DFT results

r2SCAN + harmonic transition-state theory predicts that a Ge DB (Si3≡Ge•) near the relaxed-Si0.75Ge0.25(001)/SiO2 interface (0.5 Å into the Si0.75Ge0.25 from interface 2, total charge 0, reaction: Ge-H → bare Ge + H in a nearby bond) (remark: one path at one site in one model; more than one step, with one saddle converged; the products have a lower arrangement; only H's modes are counted; no tunnelling; the same calculation in HSE06 missed its lab check) has a H/D KIE for the reverse step at 125 °C of 1.6 and a H/D KIE for the reverse step at 400 °C of 1.5.
r2SCAN + harmonic transition-state theory gives a Si dangling bond (backed by two Si and one Ge) near the interface of HfO2/SiO2 on Si0.5Ge0.5(001) strained to Si (0.5 Å into the Si0.5Ge0.5 from interface 1, the upper (001) face of Si0.5Ge0.5 against SiO2, total charge 0, reaction: Si-H → bare Si + H in a nearby bond) (remark: one path at one site in one model; the products have a lower arrangement; only H's modes are counted; no tunnelling; the same calculation in HSE06 missed its lab check) a H/D KIE for the reverse step at 125 °C of 2.0 and a H/D KIE for the reverse step at 400 °C of 1.6.